First-principles data

crystal & space group & experimental value & method & result \\
\hline
LuO4RbTi & P4/nmm & - & HSE & computed E_g^dir 3.75 eV; calculated density 6.24 g/cm3; ΔE vs. competing phases 40 meV atom⁻¹ \\
Ca2Cl6Pb & Immm & - & DD-RSH-CAM with spin-orbit coupling & computed E_g 5.86 eV \\
ordered Hf0.75Zr0.25O2 & P1 & - & r²SCAN & ΔE_f -3.77 eV atom⁻¹ \\
V3O5 & Cmcm & V3O5 (P2/c): formation enthalpy -1933 kJ/mol, or -2.5043 eV/atom (298 K) & GGA-PBE & ΔE_f -2.29 eV atom⁻¹ \\
AgAsMn & P63mc & - & r²SCAN & max. atomic moment 4.08 μ_B; saturation magnetization 0.00 T; energy gain of the FM state over the most stable alternative spin configuration -144 meV per magnetic atom \\
I6MgYb2 & P-31m & - & HSE & computed E_g 2.91 eV \\
NbOCl2 (niobium(IV) oxychloride) & P2/c & - & HSE & computed E_g 1.87 eV \\
O4S5 & I-4 & - & HSE & computed E_g^dir 1.92 eV \\
BiCuI4 & Imma & - & HSE06+D3 & magnetization M 0.00 μ_B/atom \\
Al4Cs5F17 & P4/mmm & - & r²SCAN & volume per atom 15.7 Å^3/atom \\
Be5Co3O8 & C2 & - & r2SCAN+U & calculated density 4.26 g/cm3; ΔE vs. competing phases 94 meV atom⁻¹ \\
ZrSiTe (zirconium silicon telluride) & P4/nmm & - & GGA-PBE & magnetization M 0.00 μ_B/atom \\